First-principles data

Compound	Symmetry	Case	Theory	Result
TiZrN	Pmmn, #59	-	LDA	density of states within about 0.2 eV of the Fermi level 0.777 states/eV per atom
NbHf<sub>3</sub>CN<sub>2</sub> (100)	I4mm, #107	9.0 Å film	HSE06	density of states within about 0.2 eV of the Fermi level 0.377 states/eV per atom
CrNb<sub>4</sub>Si<sub>3</sub> (101)	I4/mcm, #140	10.9 Å film	HISS	density of states within about 0.2 eV of the Fermi level 0.321 states/eV per atom
Pt<sub>3</sub>Fe<sub>2</sub>Mo (110)	P4/mmm, #123	7.6 Å film	LDA	density of states within about 0.2 eV of the Fermi level 1.040 states/eV per atom; spin polarisation near the Fermi level -26.92 %; largest spin moment on one atom 3.098 μB
Al<sub>4</sub>CuIr<sub>5</sub> (110)	P4/mmm, #123	8.4 Å film	PBEsol	density of states within about 0.2 eV of the Fermi level 0.661 states/eV per atom
Ta<sub>3</sub>Sc<sub>2</sub>C<sub>4</sub> (001)	C2/m, #12	6.9 Å film	PBEsol	density of states within about 0.2 eV of the Fermi level 0.593 states/eV per atom
TiRh2	Cmmm	(010) surface, 11.8 Å film	HISS+SOC	density of states within about 0.2 eV of the Fermi level 0.559 states/eV per atom
Sn<sub>3</sub>ScMg<sub>2</sub>	-	(100)-cut slab, about 9 Å thick ({110} on the underlying tetragonal axes)	LDA	density of states within about 0.2 eV of the Fermi level 0.562 states/eV per atom
Pt<sub>2</sub>TaSe<sub>3</sub>Te<sub>3</sub> (010)	Cm, #8	5.8 Å film	PBEsol	density of states within about 0.2 eV of the Fermi level 0.492 states/eV per atom
GaIr<sub>3</sub>Y<sub>2</sub> (10-10)	P6<sub>3</sub>/mmc, #194	14.2 Å film	r2SCAN	density of states within about 0.2 eV of the Fermi level 0.615 states/eV per atom
Al<sub>4</sub>Pt<sub>2</sub>RhRu (110)	P4mm, #99	8.7 Å film	r2SCAN	density of states within about 0.2 eV of the Fermi level 0.309 states/eV per atom
Pt	-	-	r2SCAN	density of states within about 0.2 eV of the Fermi level 1.753 states/eV per atom; mean Fermi velocity 4.301 10⁵ m/s